Calculated properties

olivine LiMgO4P by r2SCAN+rVV10 → net moment 0.0 μB/atom
Al2O4Ra (P6322) by r2SCAN meta-GGA → net moment 0.0 μB/atom
As3FeMn3Rh2 (Amm2) by r2SCAN meta-GGA → net moment 1.0 μB/atom
CRe2SiY (Cmcm) by r2SCAN meta-GGA → net moment 0.0 μB/atom
Rb2MgGeTe4 (I-42m) by r2SCAN meta-GGA → net moment 0.0 μB/atom
Ba2O5Re (Pnma) by r2SCAN meta-GGA → net moment 0.0 μB/atom
AlBa2 (C2/m) by r2SCAN+rVV10 → net moment 0.2 μB/atom
cuprostibite (Cu2Sb) by DFT (PBEsol) → net moment 0.0 μB/atom
zinc-blende CdSe (F-43m) by r2SCAN meta-GGA → net moment 0.0 μB/atom
GeMgSi (Cmcm) by r2SCAN meta-GGA → net moment 0.0 μB/atom
Al2GaN3 (Cm) by r2SCAN+rVV10 → net moment 0.0 μB/atom
Nb2O6Sc (P21/c) by r2SCAN meta-GGA (remark: the magnetic order is undecided) → net moment 0.1 μB/atom
B4WY (Pbam) by r2SCAN meta-GGA → net moment 0.0 μB/atom
Pb5Tl7 (Pmm2) by r2SCAN meta-GGA → net moment 0.0 μB/atom
V8Ru (I4/mmm) by r2SCAN meta-GGA → net moment 0.0 μB/atom
Ti4CN (P21/c) by r2SCAN meta-GGA → net moment 0.0 μB/atom
Ge2Te3 (P-3m1) by optB86b-vdW → net moment 0.0 μB/atom
Cu3InTe4 (P-4m2) by r2SCAN meta-GGA → net moment 0.0 μB/atom
Ag2SeSnTe2 (Cmc21) by r2SCAN+rVV10 → net moment 0.0 μB/atom
AuIn3O6 (C2/m) by r2SCAN+rVV10 → net moment 0.0 μB/atom
Cu2HgGeTe2Se2 (C2) by r2SCAN meta-GGA → net moment 0.0 μB/atom
NbRh6Zr (Fm-3m) by r2SCAN meta-GGA → net moment 0.0 μB/atom
sulvanite-type Cu3Se4Ta (P-43m) by r2SCAN+rVV10 → net moment 0.0 μB/atom
Ge5Y2 (Pmmn) by DFT (PBEsol) → net moment 0.0 μB/atom